Calculated properties

| Crystal | Symmetry | Method | Result |
|---|---|---|---|
| Rb2PtH4 (rubidium platinum hydride) | P4_2/mnm | DFT (r2SCAN) | average volume per atom 20.7 Å³/atom |
| Cs-Ca-Mg-Bi compound Cs3Ca2MgBi3 | Pmmn | r2SCAN+rVV10 | ΔH_f -0.83 eV/atom |